DFT results

Calculations on Ga<sub>3</sub>LiY<sub>2</sub> in P3m1 with r2SCAN meta-GGA yield a volume of 21 Å³ per atom.

Calculations on O<sub>16</sub>P<sub>4</sub>Sr<sub>7</sub>Ti<sub>9</sub> in P4/mmm with r2SCAN meta-GGA yield a volume of 14 Å³ per atom.

With GGA-PBE, we obtain for AlCu<sub>2</sub>Zn in Fm-3m a volume of 13 Å³ per atom.

Calculations on La<sub>4</sub>PSe<sub>3</sub> in I4/mmm with r2SCAN+rVV10 yield a volume of 28 Å³ per atom.